hybrid DFT (HSE06) predicts that Sr2Ca4GeO8 (I4/mmm) (remark: doubtful: it includes the strain energy of another functional's geometry) has a formation energy referenced to the Fm-3m phases of Ca6GeO8 and Sr6GeO8 of 35.40 meV per atom.